DFT results

At the DFT-LDA level, orthorhombic Ag3Au2Zr3 (space group Pmm2, #25) (remark: doubtful: it includes the strain energy of another functional's geometry) shows a formation energy of -0.18 eV/atom.

At the DFT (PBEsol) level, trigonal AsCe2N (space group P3m1, #156) (on the lattice of Y2NAs) shows a mean Fermi velocity of 0.484 10⁵ m/s, a spin polarisation near the Fermi level of 91.90 % and a largest spin moment on one atom of 0.800 μB.